Computed values

According to DFT (r2SCAN), an In atom (with a share of the trapped electrons; neighbours O at 2.10, 2.10, 2.20, 2.29 and 2.42 Å; nearest metal Ga at 3.16 Å; 2.12 Å from the defect) at an O vacancy (charge 0; the missing O was bonded to 1 In, 1 Ga and 1 Zn; nearest metals Ga at 1.8 Å, In at 2.1 Å, Zn at 2.4 Å, Ga at 2.8 Å and Ga at 3.2 Å) in am-InGaZnO4 (remark: such values missed their lab check, which had only other elements; a learned potential made the glass; it may ionize in a larger cell; the sign means little, as η is near 1) has a quadrupole coupling C_Q of ¹¹⁵In of -251 MHz and a field-gradient asymmetry η of 0.85.